DFT results

We ran r²SCAN+rVV10 on Fe5La3O12 garnet and found that its maximum spin magnetic moment on a single atom is 4.146 μ_B.
When Br_Te (next to 3 In) in GaIn3TeSe3 in No. 8 (1 out of 6) is calculated with r²SCAN+D3(BJ), the a-axis length is 6.967 Å, the cell parameter along the b axis is 4.022 Å, the cell length c is 33.90 Å, the mean dopant-site bond length (CN = 3) is 2.815 Å and the volumetric strain based on volume per atom is -0.574 %.